With HSE12, we obtain for ordered Hf₀.₅Zr₀.₅S₁.₇₅Se₀.₂₅ (P3m1, #156) (+2% [0001] uniaxial strain, lateral dimensions fixed) a calculated energy band gap of 1.42 eV.
Calculations on CaMg5As4 (P-3m1) (+1% biaxial strain in the (0001) plane) with HSEsol yield a calculated energy band gap of 1.50 eV.
With r²SCAN, we obtain for HfIrSb (P-42m, #111) a volume per atom of 21.4 Å3/atom.
Calculations on TaVP₂O₁₀ (P4mm, #99) with r²SCAN yield a median optical transition energy of 6.704 eV.
Calculations on Ta₅WV₄ (P4/mmm, #123) with AM05 (remark: doubtful: it includes the strain energy of another functional's geometry) yield a ΔHf of 0.02 eV/atom.
Calculations on GeTe₃ (P4/mmm, #123) with revTPSS (remark: doubtful) yield a density of states within about 0.2 eV of the Fermi energy of 0.393 states/eV per atom and a mean Fermi speed of 11.15 10⁵ m/s.
With HISS, we obtain for MnCo₂Ir₂ZnGa₂ (P4mm, #99) a net spin moment of 1.00 μ_B/atom.
Calculations on Sc₂GeSe (P3m1, #156) with GGA-PBEsol yield a volume per atom of 20.2 Å3/atom.
Calculations on Ba5As2OSe (P4/mmm) with r²SCAN yield a volume per atom of 34.7 Å3/atom.
With r2SCANh, we obtain for AgVO₃ (R-3, #148) a calculated minimum vertical band gap of 2.433 eV.
Calculations on PbCuTiH₆ (F-43m, #216) with GGA-PBEsol yield a theoretical density of 5.671 g cm⁻³, an average nearest-neighbor distance of 1.846 angstrom, a length of lattice vector a of 7.245 angstrom and a ⟨dNN⟩ (Pb site, 12-fold coordination) of 2.562 angstrom.
Calculations on UAl₂ (Fd-3m, #227) with GGA-PBEsol yield a wavenumber of the lowest-lying optical phonon at the Brillouin zone centre (negative if imaginary) of 25.57 cm^-1.